First-principles data

Compound & Space group & Theory & Reflectance (450 nm) [%] & Reflectance (550 nm) [%] & Reflectance (633 nm) [%] & Reflectance (650 nm) [%] \\
\hline
HoAl intermetallic & No. 57 & r²SCAN & 50 & 54 & 57 & 58 \\
NiAs-type cobaltous sulfide & - & r²SCAN & 47 & 49 & 46 & 45 \\
W$_{2}$Rh$_{3}$Ir$_{3}$ intermetallic & No. 6 & r²SCAN & 63 & 61 & 60 & 59 \\
LiBaCuAs2 & I-4m2 & r²SCAN & 41 & 41 & 42 & 42 \\
ScPd6Au & P4/mmm & r²SCAN & 62 & 57 & 49 & 49 \\
ZrZn$_{2}$ intermetallic & No. 194 & r²SCAN & 47 & 46 & 49 & 50 \\
Sr$_{2}$AgAu$_{3}$In$_{4}$ intermetallic & No. 115 & r²SCAN & 59 & 71 & 72 & 70 \\
Zr3Co2Ir & Cmmm & r²SCAN & 48 & 47 & 47 & 47 \\
yttrium iridium gallium silicide Y$_{2}$Ir$_{3}$GaSi$_{4}$ & No. 115 & r²SCAN & 40 & 45 & 54 & 55 \\
Au5Sn & P-1 & r²SCAN & 58 & 74 & 78 & 79 \\
Sr3Pd7Cu2 & R-3m & r²SCAN & 52 & 58 & 58 & 58 \\
Sc2IrPtGa4 & Amm2 & r²SCAN & 48 & 50 & 58 & 58 \\
hafnium palladium antimonide HfPd$_{6}$Sb & No. 123 & r²SCAN & 60 & 56 & 54 & 55 \\
HfZr$_{2}$Al intermetallic & No. 123 & r²SCAN & 59 & 59 & 55 & 56 \\
Ga$_{3}$Al intermetallic & No. 139 & r²SCAN & 94 & 94 & 94 & 94 \\
Mg$_{5}$Sn$_{3}$ intermetallic & No. 65 & r²SCAN & 72 & 68 & 69 & 69 \\
Li$_{4}$RuPdGa$_{2}$ intermetallic & No. 115 & r²SCAN & 59 & 63 & 68 & 68 \\
Ti$_{2}$MnFe intermetallic & No. 123 & r²SCAN & 47 & 46 & 47 & 47 \\
ScZrZn$_{6}$ intermetallic & No. 187 & r²SCAN & 50 & 55 & 54 & 55 \\
NbMo intermetallic & No. 221 & r²SCAN & 57 & 53 & 57 & 58 \\
ScHCl & No. 166 & r2SCAN+rVV10 & 42 & 31 & 34 & 35 \\
Ba$_{5}$P$_{5}$I$_{3}$ & No. 12 & r2SCAN+rVV10 & 25 & 20 & 21 & 20 \\
Sc3CF3 & R-3 & r2SCAN+rVV10 & 28 & 25 & 20 & 24 \\
Ti$_{4}$Mo$_{3}$Zn intermetallic & No. 47 & r²SCAN & 55 & 59 & 59 & 59 \\
AuIr5S8 & F-43m & r²SCAN & 39 & 37 & 39 & 38 \\
lanthanum gold antimonide LaAu$_{4}$Sb & No. 216 & r²SCAN & 60 & 58 & 56 & 57 \\
LaAu$_{4}$In$_{2}$ intermetallic & No. 139 & r²SCAN & 62 & 66 & 67 & 66 \\
strontium platinum antimonide SrPt$_{5}$Sb$_{2}$ & No. 71 & r²SCAN & 45 & 54 & 57 & 57 \\
ScHfRu$_{2}$ intermetallic & No. 123 & r²SCAN & 43 & 48 & 49 & 48 \\
NbPtGa & P-6m2 & r²SCAN & 58 & 55 & 53 & 53 \\
Fe3Co5 & P4/mmm & r²SCAN & 49 & 50 & 53 & 54 \\
Ti$_{8}$Ga$_{4}$C$_{3}$N & No. 164 & r²SCAN & 47 & 53 & 52 & 51 \\